Calculated properties

Calculations on N diffusion along the coincidence interface of Mo(110) with β-Si3N4(0001) (matched at 15:2 surface cells, rotated by 19.5°, Si3N4 strained by 3.6% and 1.5%) with RPBE (remark: the same calculation in r2SCAN missed its lab check; an idealized interface) yield a ΔE for moving the solute from its most stable bulk Mo site to the segregation site (negative = downhill) of -1.90 eV.
Calculations on Cl diffusion along the Σ11 (113)[1-10] symmetric tilt grain boundary in bcc Mo with DFT-r2SCAN (remark: this method missed its lab check) yield a ΔE for moving the solute from its most stable bulk Mo site to the segregation site (negative = downhill) of -2.59 eV.